[GGA-PBE] hexagonal WAs (P63mc), (10-10) surface plane, 10.5-Å-thick slab: work function Φ = 4.35 eV
[rev-vdW-DF2] orthorhombic SnGeSe2 (Pmc21): formation energy from the elements = -0.35 eV/atom